First-principles data

In the lab, AlN (wurtzite, P63mc) shows a bulk modulus of 220 GPa. According to GGA-PBEsol, AlN (P6_3/mmc, No. 194) has a bulk modulus K of 252 GPa.